r2SCAN+rVV10 run on alpha-cristobalite SiO2 (101) surface carrying 4.9 × 10¹⁴ single silanols/cm², band of the O-H stretch of weakly hydrogen-bonded OH bonded to Ga and Si (one mode per cell) at the reacting site after the step O-SiMe3* + GaMe3 → O-GaMe2* + SiMe4 (earlier: SiMe3(NMe2) binds at O-H and loses NMe2 as HNMe2), lateral cell size 1.6 nm² (remark: such values missed their lab check in r2SCAN+rVV10; the product may have lower forms; rough for a hydrogen-bonded group) finished: band position with Morse anharmonic correction = 3393 cm^-1
r2SCAN+rVV10 run on AlN(10-10) surface with each top-layer Al capped by one NH2 and each top-layer N by one H, band of the antisymmetric N-H stretch of hydrogen-bonded NH2 bonded to Al (2 modes per cell) at the reacting site after the step N-H* + N-Hf(NH2)3* → (N)2Hf(NH2)2* + NH3 (earlier: HfCl4 binds at N-H and loses Cl as HCl, then NH3 replaces the grafted group's Cl with NH2, releasing HCl (three times)), lateral cell size 0.9 nm² (remark: the product may have lower forms; rough for a hydrogen-bonded group) finished: band position with Morse anharmonic correction = 3397 cm^-1